DFT results

Measurements on WO3 (P21/c) find a smallest direct gap of 3.5 eV (direct optical gap, photoelectrochemical). HSE06@PBE gives ReO3-type tungstia a calculated direct band gap of 3.234 eV. DFT-LDA predicts that Zn3Al2S6 (R3) has a calculated direct band gap of 2.382 eV.